Q: What does PBEsol give for CdZnBeTe$_{3}$ [Cc]?
A: The harmonic average of the effective mass of holes over crystal directions is 0.275 m_e, the isotropic shear modulus μ (Hill approximation) is 23.89 GPa, the modulus of elasticity (Hill average) is 61.78 GPa, the maximum zone-centre vibrational frequency of the computational cell is 451.9 cm^-1, the ΔE$_{mix}$ vs. Cc BeCd$_{2}$Te$_{3}$ and Cc BeZn$_{2}$Te$_{3}$ is 2.723 meV atom⁻¹ and the polycrystalline Poisson's ratio ν (Hill average) is 0.293.

Q: What does HSE06 give for Sn$_{3}$CdZnO$_{8}$ [Cm] (remark: doubtful)?
A: The harmonic average of the effective mass of holes over crystal directions is 2.282 m_e.

Task: estimate the TASK result for SrLiAs [P$\bar{6}$m2].
Answer: harmonic average of the effective mass of holes over crystal directions 0.582 m_e

Q: What does optB88-vdW give for HfCs$_{2}$Cl$_{4}$Br$_{2}$ [I4/mmm] (remark: doubtful)?
A: The harmonic average of the effective mass of holes over crystal directions is 1.407 m_e.

Q: What does PBEsol give for LaSi$_{2}$NbO$_{8}$ [I$\bar{4}$m2] (remark: doubtful)?
A: The harmonic average of the effective mass of holes over crystal directions is 1.256 m_e.

Q: What does PBEsol give for InHgKBr$_{6}$ [P312] (remark: doubtful)?
A: The harmonic average of the effective mass of holes over crystal directions is 2.402 m_e.

Task: estimate the r2SCAN result for CdMg$_{2}$C$_{3}$N$_{6}$ [C2/m].
Answer: harmonic average of the effective mass of holes over crystal directions 1.054 m_e, maximum zone-centre vibrational frequency of the computational cell 2138 cm^-1 and ΔE$_{mix}$ vs. R$\bar{3}$m MgCN$_{2}$ and R$\bar{3}$m CdCN$_{2}$ 5.760 meV atom⁻¹

Task: estimate the PBEsol result for ZrLiNaF$_{6}$ [P312] (remark: doubtful).
Answer: harmonic average of the effective mass of holes over crystal directions 6.913 m_e

Task: estimate the SCAN+rVV10 result for Ga2Se5 [I4/m] (remark: doubtful).
Answer: harmonic average of the effective mass of holes over crystal directions 0.602 m_e

Task: estimate the PBEsol result for AlCd$_{2}$AgS$_{4}$ [I$\bar{4}$2m] (remark: doubtful).
Answer: harmonic average of the effective mass of holes over crystal directions 0.635 m_e

Task: estimate the r²SCAN+D3(BJ) result for TaCsOI$_{3}$Br [P1].
Answer: harmonic average of the effective mass of holes over crystal directions 0.906 m_e, isotropic shear modulus μ (Hill approximation) 11.21 GPa, modulus of elasticity (Hill average) 27.18 GPa and polycrystalline Poisson's ratio ν (Hill average) 0.213

Q: What does PBEsol give for CdPb$_{4}$TeSe$_{4}$ [I4/m] (remark: doubtful: the gap is so narrow that the bands may be inverted)?
A: The harmonic average of the effective mass of holes over crystal directions is 0.258 m_e.

Q: What does r²SCAN+rVV10 give for ZnPb$_{3}$S$_{3}$Te [R3m]?
A: The harmonic average of the effective mass of holes over crystal directions is 0.427 m_e.

Q: What does PBEsol+D3 give for Cs3SbF6 [R3] (remark: doubtful)?
A: The harmonic average of the effective mass of holes over crystal directions is 3.810 m_e.

Task: estimate the WC result for ordered MgS$_{0.25}$Se$_{0.5}$Te$_{0.25}$ [Pmm2] (remark: doubtful).
Answer: harmonic average of the effective mass of holes over crystal directions 0.685 m_e

Task: estimate the LDA result for LiZn2GaS4 [I-42m].
Answer: harmonic average of the effective mass of holes over crystal directions 0.505 m_e

Q: What does r²SCAN+D3(BJ) give for CdSbI [P21/m]?
A: The harmonic average of the effective mass of holes over crystal directions is 0.217 m_e.

Task: estimate the HSE12s result for MgSbAs [I2$_{1}$2$_{1}$2$_{1}$].
Answer: harmonic average of the effective mass of holes over crystal directions 0.304 m_e, isotropic shear modulus μ (Hill approximation) 18.43 GPa, modulus of elasticity (Hill average) 47.04 GPa, maximum zone-centre vibrational frequency of the computational cell 273.0 cm^-1, ΔE$_{mix}$ vs. I4122 MgAs$_{2}$ and I4122 MgSb$_{2}$ 2.072 meV atom⁻¹ and polycrystalline Poisson's ratio ν (Hill average) 0.276

Q: What does r2SCAN give for Ga$_{2}$MgS$_{3}$Se [P1]?
A: The harmonic average of the effective mass of holes over crystal directions is 0.670 m_e.

Q: What does PBEsol+SOC give for SbScO$_{3}$ [R3m]?
A: The harmonic average of the effective mass of holes over crystal directions is 1.665 m_e.

Task: estimate the r²SCAN+D3(BJ) result for gallium tantalate (GaTaO$_{4}$) [I4$_{1}$md].
Answer: harmonic average of the effective mass of holes over crystal directions 1.891 m_e

Task: estimate the r2SCAN result for BiSr$_{2}$Cs$_{2}$As [P4mm] (remark: doubtful).
Answer: harmonic average of the effective mass of holes over crystal directions 0.967 m_e

Task: estimate the r2SCAN result for CsAgI2 [P4/nmm].
Answer: harmonic average of the effective mass of holes over crystal directions 0.672 m_e

Q: What does PBEsol give for ScSbSe$_{3}$ [P2$_{1}$/m]?
A: The harmonic average of the effective mass of holes over crystal directions is 0.431 m_e, the isotropic shear modulus μ (Hill approximation) is 14.39 GPa, the modulus of elasticity (Hill average) is 36.79 GPa, the polycrystalline Poisson's ratio ν (Hill average) is 0.278 and the aggregate compressional wave velocity V$_{P}$ is 3.040 km s⁻¹.